First-principles data

BaZr₃N₄ (space group P6₃/mmc, No. 194) was studied in HSE06, where its computed bandgap equals 0.00 eV.
LiBaPd2Ge2 (space group P-3m1) was studied in r2SCAN, where its computed bandgap equals 0.00 eV.
Ba₂MnScO₆ (space group Fm-3m, No. 225) was studied in HSE06, where its computed bandgap equals 0.00 eV.
Within HSE06, CuMn2(PO4)3 (space group P-1) is found to have a computed bandgap of 2.32 eV.
Within HSE06, Cd(C₂H₆OS)₂(SCN)₂ (space group P-1, No. 2) is found to have a computed bandgap of 5.21 eV.
Within HSE06, Bi₂MgTe₄ (space group R-3m, No. 166) is found to have a computed bandgap of 1.22 eV.
Within HSE06, Cs₂TlTaO₄ (space group Imm2, No. 44) is found to have a computed bandgap of 4.77 eV.
Within HSE06, BaFeCl4 (space group I4122) is found to have a computed bandgap of 3.65 eV.
Sc₃PtAl₃Si₂ (space group P-62m, No. 189) was studied in r2SCAN, where its computed bandgap equals 0.00 eV.
AgCNH₂S₂ (space group I-42d, No. 122) was studied in HSE06, where its computed bandgap equals 2.96 eV.
Within HSE06, Sr₂InMoO₆ (space group P2₁/c, No. 14) is found to have a computed bandgap of 1.66 eV.
TlCu₂HfBr₈ (space group P-1, No. 2) was studied in HSE06, where its computed bandgap equals 0.87 eV.